With r²SCAN, we obtain for RbLiHgF4 (rubidium lithium mercury fluoride) (P2_1/m, no. 11) a calculated Eg^dir (with SOC) of 3.03 eV. Calculations on NaCuSnS3 (sodium copper tin sulfide) (P2_1/m, no. 11) with r²SCAN yield a calculated Eg^dir (with SOC) of 0.21 eV.